Calculated properties

When ZnAu2Ba5 (space group I4/mcm) is calculated with r2SCAN, the maximum ρλ over the transport axes is 51.2 ×10⁻¹⁶ Ω m² and the transport spin polarization is -12 %.